First-principles data

ordered SnS0.5Se0.25Te0.25 [Pm, No. 6] was studied in rev-vdW-DF2, where its average distance from the Sn site to its 3 nearest neighbors equals 2.791 Å.